* freestanding Hf0.5Zr0.5O2 membrane with (001) faces and 6 cation layers, derived from the polar oIII polymorph (Pca2_1), polar axis c, Hf and Zr in alternate planes, 1×2 cell, with 2 × (OH⁻ added on the positive face and H⁺ added on the negative face) per 53 Å² cell: one-shot HSE06 on r2SCAN+rVV10 orbitals and geometries (remark: not checked against measurements; sensitive to the arrangement of H; the k-mesh can miss a band edge) χ (bulk CBM, P⁺ surface) 1.71 eV, bulk-referenced electron affinity (negative polarization face) 0.75 eV
* free-standing (211) slab of antipolar orthorhombic (Pbca) HfO2 with 3 cation layers, indexed on a 10.0 × 5.2 × 5.0 Å cell, bare: one-shot HSE06 on r2SCAN+rVV10 orbitals and geometries (remark: not checked against measurements; the k-mesh can miss a band edge) Eea relative to the bulk conduction-band edge (mean of both sides) 2.25 eV
* free-standing (210) slab of antipolar orthorhombic (Pbca) ZrO2 with 8 cation layers, indexed on a 10.1 × 5.3 × 5.1 Å cell, bare: one-shot HSE06 on r2SCAN+rVV10 orbitals and geometries (remark: not checked against measurements; the k-mesh can miss a band edge) Eea relative to the bulk conduction-band edge (mean of both sides) 1.43 eV